{"compound": "Cd2Zn4Se3Te3", "space_group": "P3m1", "method": "DFT-PBEsol", "elastic tensor component C13 [GPa]": 32.87, "elastic tensor component C33 [GPa]": 97.77, "elastic tensor component C44 [GPa]": 16.94, "ν_H": 0.327}
{"compound": "Zn5Se4Te", "space_group": "R3m", "method": "DFT (LDA)", "elastic tensor component C13 [GPa]": 40.31, "elastic tensor component C33 [GPa]": 122.0, "elastic tensor component C44 [GPa]": 24.93, "ν_H": 0.310, "longitudinal wave velocity of the polycrystalline aggregate [km s⁻¹]": 4.352, "polycrystalline shear wave velocity [km s⁻¹]": 2.285}
{"compound": "IrCoNiAl3", "space_group": "P4mm", "method": "DFT-PBEsol", "elastic tensor component C13 [GPa]": 161.3, "elastic tensor component C33 [GPa]": 266.5, "elastic tensor component C44 [GPa]": 135.2, "largest on-site spin moment [Bohr magnetons]": 0.469, "ν_H": 0.281}
{"compound": "platinum dibismuthide (PtBi2)", "space_group": "I4/mmm", "method": "DFT-PBE", "elastic tensor component C13 [GPa]": 36.85, "elastic tensor component C33 [GPa]": 58.01, "elastic tensor component C44 [GPa]": 15.06, "ν_H": 0.372, "longitudinal wave velocity of the polycrystalline aggregate [km s⁻¹]": 2.307, "polycrystalline shear wave velocity [km s⁻¹]": 1.043}